Simulation summary

compound, symmetry, method, result
KCeON, "R3m, rhombohedral", DFT-r2SCAN, size of the N NMR quadrupolar coupling C_Q 0.773 MHz; highest N NQR frequency 0.580 MHz
C20H26MnN4O12S2, "P-1, triclinic", r2SCAN+rVV10, size of the S NMR quadrupolar coupling C_Q 1.41 MHz; highest S NQR frequency 0.715 MHz
La8CoRuPt2, "P2/m, monoclinic", DFT-r2SCAN, size of the Ru NMR quadrupolar coupling C_Q 92.0 MHz; highest Ru NQR frequency 26.4 MHz
Ti6InSb, Amm2, DFT-r2SCAN, size of the Sb NMR quadrupolar coupling C_Q 37.5 MHz; highest Sb NQR frequency 10.4 MHz
HfNiB3, Cmcm, DFT-r2SCAN, size of the Ni NMR quadrupolar coupling C_Q 6.72 MHz; highest Ni NQR frequency 3.64 MHz
Ba2Au4AlSi3, "P-4m2, tetragonal", DFT-r2SCAN, size of the Al NMR quadrupolar coupling C_Q 6.35 MHz; highest Al NQR frequency 1.91 MHz
HfZrNi4In2, P-6m2, DFT-r2SCAN, size of the Zr NMR quadrupolar coupling C_Q 22.0 MHz; highest Zr NQR frequency 6.60 MHz; V_zz at the In nucleus 20.3 ×10²¹ V/m²; EFG asymmetry (In) 0.00; size of the In NMR quadrupolar coupling C_Q 379 MHz; highest In NQR frequency 63.2 MHz
Li8GdO6, "R-3, rhombohedral", DFT-r2SCAN, size of the O NMR quadrupolar coupling C_Q 0.646 MHz; highest O NQR frequency 0.185 MHz
K2ZnGe2O6, "C2221, orthorhombic", DFT-r2SCAN, size of the Zn NMR quadrupolar coupling C_Q 7.66 MHz; highest Zn NQR frequency 2.29 MHz; V_zz at the Ge nucleus -7.83 ×10²¹ V/m²; EFG asymmetry (Ge) 0.55; size of the Ge NMR quadrupolar coupling C_Q 37.1 MHz; highest Ge NQR frequency 6.03 MHz
MgIn2, Cmcm, DFT-r2SCAN, size of the In NMR quadrupolar coupling C_Q 70.5 MHz; highest In NQR frequency 11.7 MHz
Li2In2Te3S, "C2, monoclinic", r2SCAN+rVV10, size of the In NMR quadrupolar coupling C_Q 28.5 MHz; highest In NQR frequency 4.72 MHz; V_zz at the S nucleus -9.72 ×10²¹ V/m²; EFG asymmetry (S) 0.86; size of the S NMR quadrupolar coupling C_Q 16.3 MHz; highest S NQR frequency 9.10 MHz
Rb2Cu3NiF12, C2, r2SCAN+U, size of the Ni NMR quadrupolar coupling C_Q 5.69 MHz; highest Ni NQR frequency 2.94 MHz
GaBi, Cmcm, r2SCAN+rVV10, size of the Bi NMR quadrupolar coupling C_Q 23.0 MHz; highest Bi NQR frequency 3.71 MHz
Nb2CrSi2, "P4/mbm, tetragonal", DFT-r2SCAN, size of the Cr NMR quadrupolar coupling C_Q 8.93 MHz; highest Cr NQR frequency 4.47 MHz; V_zz at the Si nucleus 1.47 ×10²¹ V/m²; EFG asymmetry (Si) 0.93
CsCuZnS2, "Cmme, orthorhombic", r2SCAN+rVV10, size of the Cu NMR quadrupolar coupling C_Q 59.9 MHz; highest Cu NQR frequency 30.4 MHz; V_zz at the Zn nucleus 1.13 ×10²¹ V/m²; EFG asymmetry (Zn) 0.65; size of the Zn NMR quadrupolar coupling C_Q 3.34 MHz; highest Zn NQR frequency 0.937 MHz
CaHfAu4, P4/mmm, DFT-r2SCAN, size of the Hf NMR quadrupolar coupling C_Q 408 MHz; highest Hf NQR frequency 87.5 MHz
LaTaPt2Sn2, "Pmn21, orthorhombic", DFT-r2SCAN, size of the Ta NMR quadrupolar coupling C_Q 400 MHz; highest Ta NQR frequency 85.6 MHz
TaVGeC, "P-6m2, hexagonal", DFT-r2SCAN, size of the V NMR quadrupolar coupling C_Q 0.579 MHz; highest V NQR frequency 0.124 MHz; V_zz at the C nucleus 0.14 ×10²¹ V/m²; EFG asymmetry (C) 0.00
CaLaAl2Si2, "P-3m1, trigonal", DFT-r2SCAN, size of the La NMR quadrupolar coupling C_Q 25.1 MHz; highest La NQR frequency 5.37 MHz; V_zz at the Al nucleus 0.09 ×10²¹ V/m²; EFG asymmetry (Al) 0.00; size of the Al NMR quadrupolar coupling C_Q 0.310 MHz; highest Al NQR frequency 0.093 MHz
Ba7Ga(BO3)6, R-3, DFT-r2SCAN, size of the B NMR quadrupolar coupling C_Q 2.55 MHz; highest B NQR frequency 1.28 MHz
LiVN2, "Pna21, orthorhombic", DFT-r2SCAN, size of the V NMR quadrupolar coupling C_Q 2.33 MHz; highest V NQR frequency 0.460 MHz
La3InSb, "Fmmm, orthorhombic", r2SCAN+rVV10, size of the Sb NMR quadrupolar coupling C_Q 67.7 MHz; highest Sb NQR frequency 20.0 MHz
Pb2ScAlSe5, "Cmc21, orthorhombic", r2SCAN+rVV10, size of the Al NMR quadrupolar coupling C_Q 4.19 MHz; highest Al NQR frequency 1.23 MHz
Zr2ZnN, P63/mmc, DFT-r2SCAN, size of the Zn NMR quadrupolar coupling C_Q 34.6 MHz; highest Zn NQR frequency 10.4 MHz; V_zz at the N nucleus -0.36 ×10²¹ V/m²; EFG asymmetry (N) 0.00; size of the N NMR quadrupolar coupling C_Q 0.180 MHz; highest N NQR frequency 0.135 MHz
LiCaBr3, P21/m, r2SCAN+rVV10, size of the Ca NMR quadrupolar coupling C_Q 0.716 MHz; highest Ca NQR frequency 0.149 MHz
La2Sc2Ge2H, I4/mmm, DFT-r2SCAN, size of the Sc NMR quadrupolar coupling C_Q 7.47 MHz; highest Sc NQR frequency 1.60 MHz; V_zz at the Ge nucleus -1.06 ×10²¹ V/m²; EFG asymmetry (Ge) 0.00; size of the Ge NMR quadrupolar coupling C_Q 5.04 MHz; highest Ge NQR frequency 0.839 MHz
SrScAu2Ga2, "P-3m1, trigonal", DFT-r2SCAN, size of the Sc NMR quadrupolar coupling C_Q 8.13 MHz; highest Sc NQR frequency 1.74 MHz; V_zz at the Ga nucleus 11.5 ×10²¹ V/m²; EFG asymmetry (Ga) 0.00; size of the Ga NMR quadrupolar coupling C_Q 47.4 MHz; highest Ga NQR frequency 23.7 MHz
Ca2MnInO5, "P21, monoclinic", r2SCAN+U, size of the In NMR quadrupolar coupling C_Q 108 MHz; highest In NQR frequency 17.4 MHz
SrCa2In2Ge, "Cmcm, orthorhombic", DFT-r2SCAN, size of the Ca NMR quadrupolar coupling C_Q 0.687 MHz; highest Ca NQR frequency 0.146 MHz; V_zz at the In nucleus -9.79 ×10²¹ V/m²; EFG asymmetry (In) 0.48; size of the In NMR quadrupolar coupling C_Q 183 MHz; highest In NQR frequency 29.9 MHz
Y2ScMg, Imm2, DFT-r2SCAN, size of the Mg NMR quadrupolar coupling C_Q 0.508 MHz; highest Mg NQR frequency 0.146 MHz
vanadium monoarsenide, "I41md, tetragonal", DFT-r2SCAN, size of the As NMR quadrupolar coupling C_Q 27.2 MHz; highest As NQR frequency 14.3 MHz
La2ZrPt3Si4, P-4m2, DFT-r2SCAN, size of the Zr NMR quadrupolar coupling C_Q 7.73 MHz; highest Zr NQR frequency 2.32 MHz